Relaxed structures from a DFT study of one impact of a neutral 25 eV Ar atom on β-Si3N4(0001) with 6.0 NH2 and 6.0 NH per nm², after adding 5.3 HCl per nm²; incident along the normal, aimed at a point 0.1 Å from the highest Si atom, on a line that passes 1.22 Å from H 4.1 Å above the top and 0.33 Å from H 3.1 Å above the top

They can include metastable forms, forms that only their symmetry keeps from distorting, and reference structures, such as a clean host or a free molecule. Many lattices were held, and may come from another functional. Learned potentials proposed many of the starting structures, and made any amorphous part.

A slab after an impact (8 Cl, 49 H, 68 N and 45 Si atoms), relaxed in r2SCAN with the first 60 atoms held:
170
Lattice="-6.5791 11.3953 0 -6.5791 -11.3953 0 0 0 26.7" pbc="T T F"
H -6.299 -6.236 2
H -8.83 -2.822 2
H -4.608 -2.337 2
H -2.251 0.976 2
H -6.299 1.361 2
H -11.187 1.461 2
H -8.83 4.775 2
H -4.608 5.26 2
H -6.299 8.957 2
H -7.236 -8.669 2.36
H -8.612 -5.731 2.36
H -3.89 -4.592 2.359
H -2.033 -1.933 2.36
H -7.236 -1.072 2.36
H -10.469 -0.794 2.359
H -8.612 1.866 2.36
H -3.89 3.005 2.359
H -7.236 6.525 2.36
N -6.782 -9.003 3.197
N -4.386 -7.597 3.197
Si -5.427 -6.218 3.197
N -8.549 -5.171 3.197
N -4.406 -4.818 3.197
Si -9.251 -3.586 3.197
Si -5.059 -1.591 3.197
N -6.782 -1.406 3.197
N -1.97 -1.372 3.197
N -10.985 -1.02 3.197
N -4.386 0 3.197
Si -2.672 0.213 3.197
Si -5.427 1.379 3.197
Si -11.638 2.207 3.197
N -8.549 2.426 3.197
N -4.406 2.779 3.197
Si -9.251 4.011 3.197
Si -5.059 6.006 3.197
N -6.782 6.191 3.197
N -4.386 7.597 3.197
Si -5.427 8.975 3.197
Si -7.731 -8.975 4.649
N -6.376 -6.19 4.649
Si -8.099 -6.006 4.649
Si -3.907 -4.011 4.649
N -2.193 -3.798 4.649
N -8.752 -2.778 4.649
N -4.609 -2.426 4.649
Si -1.52 -2.207 4.649
Si -7.731 -1.378 4.649
Si -10.487 -0.213 4.649
N -8.772 0 4.649
N -2.173 1.02 4.649
N -11.188 1.372 4.649
N -6.376 1.406 4.649
Si -8.099 1.591 4.649
Si -3.908 3.586 4.649
N -2.193 3.798 4.649
N -8.752 4.818 4.649
N -4.609 5.171 4.649
Si -7.731 6.218 4.649
N -6.376 9.003 4.649
N -6.799 -9.017 6.096
Si -5.416 -6.203 6.109
N -8.533 -5.176 6.097
N -4.395 -4.802 6.103
Si -9.247 -3.596 6.099
Si -5.068 -1.6 6.113
N -6.794 -1.412 6.094
N -1.947 -1.387 6.109
N -10.991 -1.002 6.094
N -4.383 -0.005 6.11
Si -2.663 0.193 6.102
Si -5.415 1.383 6.085
Si -11.654 2.215 6.094
N -8.535 2.421 6.091
N -4.405 2.79 6.093
N -10.962 3.798 6.121
Si -9.242 4.005 6.111
Si -5.075 6.007 6.106
N -6.802 6.178 6.109
N -4.387 7.599 6.103
Si -5.422 8.983 6.104
Si -7.772 -8.982 7.54
Si -8.063 -6.027 7.543
Si -7.757 -1.381 7.54
Si -10.485 -0.185 7.538
N -6.361 1.392 7.537
Si -8.08 1.572 7.532
Si -3.915 3.624 7.543
N -6.341 -6.201 7.568
Si -3.906 -3.989 7.574
N -8.766 -2.783 7.56
N -4.628 -2.413 7.576
Si -1.495 -2.228 7.574
N -8.782 0.005 7.579
N -2.183 0.994 7.57
N -11.217 1.383 7.56
N -2.201 3.799 7.572
N -8.747 4.772 7.588
N -4.62 5.197 7.561
Si -7.741 6.187 7.587
N -8.76 7.585 7.624
N -6.344 9.025 7.584
N -6.773 -8.929 8.909
N -8.569 -5.182 8.925
N -4.379 -4.879 8.943
N -6.773 -1.31 8.912
N -10.928 -1.048 8.936
Si -5.364 1.361 8.946
N -8.594 2.393 8.933
N -4.407 2.744 8.909
Si -9.242 -3.644 8.992
N -2.022 -1.376 8.951
Si -2.692 0.174 9.013
Si -11.686 2.242 8.98
N -6.733 6.205 8.975
Si -5.354 8.979 9.012
Si -5.417 -6.221 9.065
N -10.937 -3.8 9.067
Si -5.102 -1.595 9.063
N -4.387 -0.012 9.102
Si -9.257 3.968 9.062
Si -5.035 6.008 9.057
N -10.967 3.771 9.176
H -8.044 -5.539 9.745
H -10.274 -0.939 9.717
H -8.81 1.753 9.71
H -7.238 -8.648 9.771
H -3.884 -4.576 9.799
H -2.047 -1.953 9.801
H -7.285 -1.203 9.787
H -4.247 3.295 9.765
H -7.187 6.686 9.764
H -6.994 2.35 10.265
N -6.4 -6.103 10.465
H -12.024 0.417 10.452
N -11.525 1.313 10.518
N -6.305 1.607 10.463
H -7.661 4.741 10.495
N -4.544 5.153 10.451
N -4.929 -2.304 10.583
N -8.663 4.55 10.569
Cl -8.661 -2.893 10.826
H -6.901 0.837 10.831
Cl -2.127 1.042 10.802
Cl -6.267 9.126 10.839
H -5.685 -2.911 10.879
H -10.567 1.073 10.883
H -9.046 5.45 10.92
H -3.695 5.458 10.917
H -6.311 -5.221 10.964
H -4.05 -2.606 11.017
H -6.353 -6.859 11.166
H -5.187 4.8 11.158
H -12.003 1.884 11.302
H -5.733 1.964 11.288
Cl -2.436 -3.928 11.469
Cl -8.846 0.368 11.635
H -8.662 3.699 12.185
Cl -6.269 -8.46 12.696
H -8.762 2.198 12.949
Cl -5.325 3.064 12.962
N -8.466 3.183 13.092
H -7.425 3.192 13.251
H -2.562 1.019 13.569
H -1.562 2.357 13.655
H -3.248 2.474 13.943
H -8.967 3.611 13.871
N -2.402 1.895 14.071
H -2.226 1.674 15.107
Cl -1.879 1.174 16.962

A free molecule (4 H and 1 N atoms, net moment 1 μB), relaxed in r2SCAN:
5
pbc="F F F"
N -0.001 0 0.001
H 0.936 0.118 0.46
H -0.764 0.154 0.706
H -0.098 0.699 -0.776
H -0.073 -0.97 -0.391
